Compound, Space group, System, Method, Remark, Energy of formation [eV/atom]
Zn2MgO3, #8, ordered Cm structure with 39% unlike-atom pairs, PBEsol+D3, -, -1.94
Ni2Pt3Fe, #10, -, r2SCAN, doubtful: it includes the strain energy of another functional's geometry, -0.21
Cd5SeTe4, #12, -, PET-OMAD-S (machine-learned potential), -, -0.30
caesium tetrachloropalladate(II) (Cs2PdCl4), #123, -, MACE-MPA-0 (machine-learned potential), -, -1.53
SbAlP2, #160, -, PET-OMat-S (machine-learned potential), -, -0.09
NbSTe, #186, -, PBE+D3(BJ), -, -0.78
Ga3P2Bi, #119, -, LDA, -, -0.15
W4Mn2B, Fd-3m, -, PBE, -, -0.01
KScHf2O6, I-42m, -, PBE, doubtful: it includes the strain energy of another functional's geometry, -3.17
zincblende SiGe, -, -, PBEsol, -, 0.02
In2ZnP2Br2, #160, -, rVV10, -, -0.36
Cu2CdSnO4, I4mm, -, MS2, doubtful: it includes the strain energy of another functional's geometry, -0.80
GeTeO4, Cmmm, -, PBE, doubtful: it includes the strain energy of another functional's geometry, -1.08
Co16Pr6Ge6Si, #225, -, PBE, -, -0.29
lithium indate (LiInO2), #194, -, r2SCAN, doubtful: it includes the strain energy of another functional's geometry, -1.86
AlIn2PSb2, #12, -, PET-MAD-S 1.6 (machine-learned potential), -, 0.00
In4P2AsSb, #111, -, PBEsol, -, -0.13
KSrHfBiO6, P4/nmm, -, SevenNet-0 (machine-learned potential), -, -2.25
AlGaNi8Y2, #65, -, PBEsol, -, -0.51
palladium monogermanide (PdGe), #216, -, SCAN, doubtful: it includes the strain energy of another functional's geometry, -0.06
Nb8C3N5, #47, -, PBE, -, -0.88
Al2ScYO6, #14, -, PBE, doubtful: it includes the strain energy of another functional's geometry, -3.06
ScGa2Al3N6, Cm, -, PET-OMat-S (machine-learned potential), -, -1.14
ZnMnS2, P3m1, -, PBEsol, doubtful: it includes the strain energy of another functional's geometry, -0.58